First-principles data

We ran harmonic transition-state theory on optB88-vdW//rev-vdW-DF2 on the reaction Ru(PhEt)(chd)* → Ru(cyclo[CH2CHCHCHCHCH])(PhEt)* + H* on Ru(0001) precovered with 3.8 NH per nm² (1.59 nm² cell, PhEt: ethylbenzene, chd: 1,3-cyclohexadiene) (remark: the same calculation in rev-vdW-DF2 missed its lab check on clean surfaces' barriers; any barrier to entering the layer is left out; may be too fast, as any rise to the separated fragments isn't counted) and found that its log10 of the reaction probability per collision from the gas (300 °C, if the layer doesn't block it) is -1.2. When the reaction ZnCl2* → ZnCl* + Cl* on Rh(111) precovered with 11.9 Zn per nm² (1.01 nm² cell) is calculated with harmonic transition-state theory on optB88-vdW//rev-vdW-DF2 (remark: the same calculation in rev-vdW-DF2 missed its lab check on clean surfaces' barriers; the surface itself rearranges), the log10 of the reaction probability per collision from the gas (300 °C) is 0.0. When the surface reaction *HCl → *Cl + *H on the Mo(110) surface already carrying 8.0 chlorine atoms per nm² (periodic surface cell of 1.12 square nanometres) is calculated with harmonic transition-state theory on rev-vdW-DF2 (remark: this method missed its lab check on clean surfaces' barriers; the layer rearranges into a higher form than its reference, and a lower one may exist; any barrier to entering the layer is left out; the saddle is mainly another motion than the bond's breaking), the log10 of the reaction probability per collision from the gas (300 °C, if the layer doesn't block it) is -4.1.